{"formula": "(110)-oriented Mg2CdS3 surface", "sg": "Cmc2_1, No. 36", "xc": "r²SCAN+rVV10", "ionization potential [eV]": 6.74}
{"formula": "(121)-oriented Pb3GeO8 surface", "sg": "Immm, No. 71", "xc": "DFT (r2SCAN)", "ionization potential [eV]": 6.73}
{"formula": "(110)-oriented Ga2BiSb surface", "sg": "I-42d, No. 122", "xc": "DFT-PBEsol", "ionization potential [eV]": 4.23}
{"formula": "HfZrO4", "sg": "P21/c", "case": "(11-1) surface", "xc": "r²SCAN+rVV10", "ionization potential [eV]": 7.19}
{"formula": "Al2SbP", "sg": "P-4m2", "case": "(112) surface", "xc": "DFT (r2SCAN)", "ionization potential [eV]": 5.31}
{"formula": "(01-12)-oriented PdGeF6 surface", "sg": "R-3, No. 148", "xc": "DFT (r2SCAN)", "ionization potential [eV]": 8.82}
{"formula": "(110)-oriented AgZnInTe3 surface", "sg": "I-42d, No. 122", "xc": "r²SCAN+rVV10", "ionization potential [eV]": 5.34}
{"formula": "Na2MnCl4", "sg": "Pbam", "case": "(111) surface", "xc": "DFT (r2SCAN)", "ionization potential [eV]": 5.92}
{"formula": "(110)-oriented AgCu2SbS4 surface", "sg": "Pmn2_1, No. 31", "xc": "DFT (r2SCAN)", "ionization potential [eV]": 5.13}
{"formula": "CuAlS2", "sg": "R-3m", "case": "(01-12) surface", "xc": "DFT (r2SCAN)", "ionization potential [eV]": 6.01}
{"formula": "(110)-oriented cubic perovskite SrZrO3 surface", "xc": "DFT (r2SCAN)", "ionization potential [eV]": 6.02}
{"formula": "(0001)-oriented Ba3Mn2O8 surface", "sg": "R-3m, No. 166", "xc": "DFT (r2SCAN)", "ionization potential [eV]": 3.01}
{"formula": "SrNb2O6", "sg": "P21/c", "case": "(012) surface", "xc": "DFT (r2SCAN)", "ionization potential [eV]": 6.07}
{"formula": "(0001)-oriented HfSe2 surface", "sg": "P-3m1, No. 164", "xc": "r²SCAN+rVV10", "ionization potential [eV]": 5.87}
{"formula": "ZrVO4", "sg": "C2/c", "case": "(010) surface", "xc": "DFT (r2SCAN)", "ionization potential [eV]": 5.65}
{"formula": "RbCu3O2", "sg": "P-3m1", "case": "(0001) surface", "xc": "DFT (r2SCAN)", "ionization potential [eV]": 2.25}